Crystal  System  Method  Remark  ¹⁷O NMR quadrupolar coupling parameter C_Q [MHz]
amorphous gallium zinc oxide with an atomic Ga:Zn ratio of 1:1  O atom (bonded to 1 Ga and 2 Zn; 3.68 Å from the defect) at an O vacancy holding two H (charge 0; as two H on metals; the missing O was bonded to 2 Ga and 1 Zn; nearest metals Ga at 1.8 Å, Zn at 1.9 Å, Ga at 2.2 Å, Zn at 3.2 Å and Ga at 3.2 Å)  LAK on r²SCAN geometries  such values missed their lab check; a learned potential made the glass  5.20